First-principles data

ωB97X-D3(BJ) gives the addition reaction WOF4 + SiH2Cl2 → W(SiH2ClO)ClF4 in the gas phase a Hirshfeld partial charge on the W atom of the first reactant of 1.01 e, an internuclear distance of the reacting Si–Cl bond in the second reactant of 2.04 Å, a Si–Cl Mayer bond order in the second reactant (reacting bond) of 1.18 and a Hirshfeld atomic charge q(Si) in the second reactant of 0.35 e. ωB97X-D3(BJ) predicts that the gas-phase addition WOF4 + HI → W(OH)F4I has a Hirshfeld partial charge on the W atom of the first reactant of 1.01 e, an internuclear distance of the reacting H–I bond in the second reactant of 1.61 Å and a H–I Mayer bond order in the second reactant (reacting bond) of 0.99. ωB97X-D3(BJ) predicts that the gas-phase oxidative addition WCp2 + SiH4 → WH(SiH3)Cp2 has a Hirshfeld partial charge on the W atom of the first reactant of 0.20 e, an internuclear distance of the reacting Si–H bond in the second reactant of 1.48 Å, a Si–H Mayer bond order in the second reactant (reacting bond) of 0.96 and a Hirshfeld atomic charge q(Si) in the second reactant of 0.29 e. ωB97X-D3(BJ) gives the gas-phase oxidative addition W(CO)5 + H2O → WH(OH)(CO)5 a Hirshfeld partial charge on the W atom of the first reactant of 0.13 e, an internuclear distance of the reacting O–H bond in the second reactant of 0.96 Å, an O–H Mayer bond order in the second reactant (reacting bond) of 1.00 and a Hirshfeld atomic charge q(O) in the second reactant of -0.33 e. ωB97X-D3(BJ) predicts that the addition reaction WOF4 + SiH4 → W(SiH3)(OH)F4 in the gas phase has a Hirshfeld partial charge on the W atom of the first reactant of 1.01 e, an internuclear distance of the reacting H–Si bond in the second reactant of 1.48 Å and a H–Si Mayer bond order in the second reactant (reacting bond) of 0.96. ωB97X-D3(BJ) predicts that the addition reaction WOF4 + CH3OH → W(CH3O)(OH)F4 in the gas phase has a Hirshfeld partial charge on the W atom of the first reactant of 1.01 e, an internuclear distance of the reacting H–O bond in the second reactant of 0.96 Å and a H–O Mayer bond order in the second reactant (reacting bond) of 0.98. ωB97X-D3(BJ) predicts that the gas-phase oxidative addition WCp2 + HCl → WHCp2Cl has a Hirshfeld partial charge on the W atom of the first reactant of 0.20 e, an internuclear distance of the reacting Cl–H bond in the second reactant of 1.28 Å, a Cl–H Mayer bond order in the second reactant (reacting bond) of 0.99 and a Hirshfeld atomic charge q(Cl) in the second reactant of -0.13 e. ωB97X-D3(BJ) predicts that gas-phase Si2H6 activation by W(CO)5 through oxidative addition to yield W(SiH3)2(CO)5 has a Hirshfeld partial charge on the W atom of the first reactant of 0.13 e, a length of the Si-Si bond of the second reactant that undergoes reaction of 2.33 Å, a Mayer bond order of the reactive silicon–silicon bond in reactant 2 of 0.95 and a reaction-site Si charge in the second reactant from Hirshfeld population analysis of 0.2 e. ωB97X-D3(BJ) predicts that the gas-phase addition WOCl4 + BCl3 → W(BCl2O)Cl5 has a Hirshfeld partial charge on the W atom of the first reactant of 0.69 e, an internuclear distance of the reacting B–Cl bond in the second reactant of 1.74 Å, a B–Cl Mayer bond order in the second reactant (reacting bond) of 1.33 and a Hirshfeld atomic charge q(B) in the second reactant of 0.16 e.